crystal & space group & case & method & remark & result \\
\hline
hexagonal gallium nitride & - & vacancy-As pair (V$_\text{N}$–As$_\text{N}$), in the lowest-energy configuration along its migration path & PBEsol & a rival form or path lies close; not checked against measurements & relaxation volume for q = +1, E$_{F}$ at the VBM 15.3 Å^3; defect relaxation volume in charge state +1 at E$_{F}$ = E$_{CBM}$ 20.9 Å^3 \\
Si(110) slab with the remaining surface sites capped by H atoms & - & reaction BH2* + H* → BH* + H2(g) (elimination from an adsorbed fragment; the group's H leaves with the other site's H, and its B atom bonds to that site) at two bonded surface atoms (Si-BH2 and Si-H), simulation box cross-sectional area: 1.25 nm2 & r²SCAN+rVV10 & not checked against measurements & reaction energy to the separated products 1.89 eV; reaction energy (to the adsorbed products, before desorption) 1.86 eV; energy cost of releasing the product molecule from the surface into the gas phase 0.03 eV \\
gas-phase dissociation SiF(NHMe)⁺ → SiF + NHMe⁺ (rearranged) & - & - & ωB97M-V//ωB97X-D3(BJ) & not checked against measurements & ΔE of dissociation at 0 K 1.27 eV \\
zinc-blende gallium arsenide & - & F-on-As substitution (F$_\text{As}$), q = +2, F displaced from the lattice site after relaxation & r2SCAN & - & distance r(F–Ga) to the 2 nearest Ga atoms adjacent to F or to its site before relaxation 2.06 Å; spring constant for stretching between fluorine and each of the 2 closest gallium atoms adjacent to it or to its initial position 1.7 eV/Å²; distance r(F–Ga) to the 3rd–4th nearest Ga (counting atoms neighbouring F or its initial position) 3.47 Å; F–Ga stretching force constant for the 3rd to 4th nearest Ga among the neighbors of F and of its initial site -0.4 eV/Å² \\
amorphous oxide with a metal composition of In:Ga:Zn = 4:2:3 & - & O atom (bonded to 1 Ga and 2 Zn; 2.53 Å from the defect) at an O vacancy holding one H (charge -1; as H on metal; the missing O was bonded to 2 In and 1 Zn; nearest metals In at 1.7 Å, In at 2.1 Å, Zn at 2.1 Å, In at 3.4 Å and In at 3.5 Å) & r2SCAN & not checked against measurements; a learned potential made the glass; metals trap two of the electrons, and in HSE06 such forms are almost never as stable as charge +1; without the cell's charged background, about 0.2 eV higher per unit of positive charge; with the core hole its sign may differ & initial-state O 1s core-level shift (CLS) from the mean O binding energy in the defect-free film -0.71 eV; initial-state contribution to the O 1s binding energy shift, referenced to the same atom with no defect present -0.20 eV \\
α-quartz SiO2(0001) with 9.7 geminal silanols per nm² & - & recoil ejection of H from the surface, H recoil perpendicular to and away from the surface, outermost site, 1 H–O surface bond, cell area 1.44 nm², 0 K & HSE06 on r²SCAN geometries & not checked against measurements & unrelaxed removal energy of neutral H (all atoms fixed) 5.75 eV \\
first transition state in the aqueous cleavage of the Si-Si bond of Si(SiH3)3-SiH3 (a cluster model of silicon) by F⁻ & - & 3 further explicit waters, etchant at 1 mol/L, direct path with no adduct; at this point: Si-F forms and Si-Si breaks & ωB97M-V/SMD//B3LYP-D4 & - & bond order (Wiberg) of the Si–Si linkage to the departing fragment 0.21; IAO-derived charge of the silicon center 0.51 e; intrinsic atomic orbital (IAO) charge of the departing silicon -0.21 e; Si-F Wiberg bond order (forming bond) 0.55 \\
isolated system of one neutral sulfur atom and one neutral nickel atom & - & lowest-energy electronic state found & scalar-relativistic r²SCAN & - & energy spacing of the two most stable electronic configurations identified at an interatomic distance of 1.8 Å 0.65 eV \\
amorphous oxide with a metal composition of In:Ga:Zn = 1:3:6 & - & Zn atom (bonded to 4 O at 1.95 to 2.01 Å), quenched sample no. 2, free of defects & LAK on r²SCAN geometries & such values missed their lab check; a learned potential made the glass & ⁶⁷Zn NMR quadrupolar coupling parameter C_Q 19.7 MHz \\
gas-phase dissociation BCl2(NHMe)⁺ → BCl(NHMe) + Cl⁺ & - & - & ωB97M-V//ωB97X-D3(BJ) & not checked against measurements & ΔE of dissociation at 0 K 8.58 eV \\
gaseous BeCl2 in the saturated vapor over solid BeCl2 & - & chain structure, space group Ibam, 2 formula units per primitive cell & PBE0-D4//rev-vdW-DF2 & the same calculation in rev-vdW-DF2 missed its lab check on differences between like compounds; melting and decomposition are ignored & gas-phase mole fraction at the 1 Torr saturation temperature 0.61 \\
wurtzite AlN co-doped with Mg (8.33% of cation sites) and Ti (8.33% of cation sites) & - & (0001)-oriented film at 0% biaxial strain, single Al$_{40}$Mg$_{4}$Ti$_{4}$N$_{48}$ special quasirandom structure & r²SCAN+rVV10 & this method missed its lab check & optical dielectric constant normal to the c-axis 4.58; ε∞ (E ∥ c) 4.90 \\
NH$_{2}$ overlayer on CoSi$_{2}$(110) with both Co and Si exposed & - & slab area 1.21 × 10⁻¹⁴ cm² per cell & rev-vdW-DF2 & not checked against measurements; the surface itself rearranges; at best metastable in rev-vdW-DF2; a forced packing, past saturation & adsorbate formation energy averaged over the layer, 14.8 nm⁻², with chemical potentials set by NH$_{3}$(g) and H$_{2}$(g) 0.01 eV \\
Cu in fcc Ir (at the Σ3 (112)[1$\bar{1}$0] STGB) & - & occupying Ir lattice sites, 5.52 solutes per nm² & PBEsol + SOC + Landauer transport & the same calculation in r2SCAN missed its lab check on pure metals' clean boundaries; may not be converged & additional specific resistance due to the solute 0.265 fΩ m²; specific resistance 0.867 fΩ m²; mean electron reflectance 62.3 %; G/A (Landauer) 0.7184 ×10¹⁵ S/m² \\
a free-standing (100) film of 8 cation layers cut from rock salt (Fm-3m) MgO & - & 2×2 cell, with 1 × (O replaced by 2 Cl) on each face per 35 Å² cell & r²SCAN+rVV10 & not checked against measurements & interlayer spacing between cation layers 1 and 2 (numbered from the surface, averaged over both faces) 2.295 Å; interlayer spacing between cation layers 2 and 3 (numbered from the surface, averaged over both faces) 2.090 Å; interlayer spacing between cation layers 3 and 4 (numbered from the surface, averaged over both faces) 2.099 Å; interlayer spacing between cation layers 4 and 5 (numbered from the surface, averaged over both faces) 2.094 Å \\
homoepitaxial W cluster of 4 atoms on W(110) & - & lowest-lying isomer found, unreacted with the support & PBEsol & the same calculation in r2SCAN+rVV10 missed its lab check & E$_{b}$ = [n E$_{adatom}$/slab − E$_{cluster}$/slab − (n − 1) E$_{slab}$]/n 0.50 eV; energy cost of splitting off one atom as an isolated adatom 1.11 eV; energy per atom above the bulk-metal reference 1.01 eV; energy released per atom on forming the adsorbed cluster from free gas-phase atoms (positive if exothermic) 8.13 eV; binding energy relative to separate adsorbed clusters of 2 and 2 atoms (positive if bound) 1.31 eV \\
bixbyite indium oxide & #206 & O self-interstitial (O$_\text{i}$), charge 0, C1 symmetry, local vibrational mode: the only one, mainly a stretch of O-O & RPBE at r²SCAN's lattice & its lab check passed, but had no case like this & wave number within the harmonic approximation 882 cm-1 \\
amorphous oxide with a metal composition of In:Ga:Zn = 2:1:3 & - & Zn atom (bonded to 4 O; 2.11 Å from the defect) at an O vacancy (charge +2; the missing O was bonded to 2 In and 1 Zn; nearest metals Zn at 2.1 Å, In at 2.2 Å, In at 2.3 Å, In at 3.3 Å and Zn at 3.5 Å) & r2SCAN & not checked against measurements; a learned potential made the glass; without the cell's charged background, about 0.2 eV higher per unit of positive charge; with the core hole its sign may differ & initial-state Zn 1s core-level shift (CLS) from the mean Zn binding energy in the defect-free film 0.68 eV; initial-state contribution to the Zn 1s binding energy shift, referenced to the same atom with no defect present 0.77 eV \\
low-density a-InGaZnO$_{4}$ (ρ = 5.24 g/cm³) & - & Ga atom (bonded to 4 O; 3.03 Å from the defect) at interstitial H (charge -1; as a hydroxyl; nearest metals Zn at 2.6 Å, In at 2.7 Å, In at 2.7 Å, Ga at 3.0 Å and Ga at 3.3 Å) & LAK on r²SCAN geometries & such values missed their lab check; a learned potential made the glass; metals trap two of the electrons, and in HSE06 such forms are almost never as stable as charge +1; includes a lasting rearrangement of the glass & C_Q(⁷¹Ga) 21.5 MHz \\
the gas-phase dissociation Si(OH)(OEt) → Si(OEt) + OH & - & - & ωB97M-V//ωB97X-D3(BJ) & not checked against measurements & energy required to break the bond at T = 0 K 5.38 eV \\
monoclinic hafnium oxide & - & Sr-on-Hf substitution (Sr$_\text{Hf}$), spin-polarized, total moment 0 μB at charge state 0 and 1 μB at charge state -1, not the lowest-energy structure but a metastable one at charge state 0 & HISS & one charge is never the lowest (negative U); the host also self-traps holes; such barriers missed their lab check, and real ones can be far lower & classical activation energy for hole capture at charge -1, from the CC diagram 0.24 eV \\
Hf in place of Al at the 180° domain wall on (21-30) in wurtzite AlN & - & an IDB* with a kink every 2½ cells, whose step moves those kinks, charge +1, one defect per 82 Å² of wall & HSE06 on r²SCAN+rVV10 geometries & not checked against measurements & energy barrier for moving the defect-free domain wall over the same wall area 1.011 eV \\
CH$_{3}$OH* → CH$_{3}$O* + H* on Ni(111) & - & - & r²SCAN+rVV10//rev-vdW-DF2 & not checked against measurements & reaction energy with each species adsorbed separately -0.82 eV \\
zincite (zinc oxide) & - & P-on-O substitution (P$_\text{O}$), neutral charge state, 1 unpaired electron, defect concentration 1 × 10²⁰ cm⁻³ & r²SCAN + T-matrix and Boltzmann transport & this method missed its lab check; leaves out scattering by the defect's spin or reorientation; the change in the bonds probably reaches beyond the atoms calculated & average phonon-defect scattering rate at 1.5 THz 20 ns⁻¹; average phonon-defect scattering rate at 2 THz 75 ns⁻¹; average phonon-defect scattering rate at 3 THz 62 ns⁻¹; average phonon-defect scattering rate at 4 THz 51 ns⁻¹ \\